Simulation summary

[HSE06] Be2Ge2AsP3 in C2, monoclinic: enthalpy of formation = -0.3 eV atom⁻¹
[vdW-DF-cx] BiSbSeS2 in Pnma, orthorhombic: enthalpy of formation = -0.3 eV atom⁻¹